formula  symmetry  functional  result
Ba3CrTe4Cl  P6322  a learned potential, which relaxed it where DFT didn't  volume, as a learned potential alone relaxes it 32.35 Å³ per atom; formation energy, as a learned potential alone relaxes it -1.629 eV per atom; energy above rivals, as a learned potential alone relaxes it 125 meV per atom
cesium neptunium oxide CsNp2O7  P21  DFT (r2SCAN)  density 6.61 g/cm³; energy above competing phases 18 meV/atom; cohesive energy 5.65 eV/atom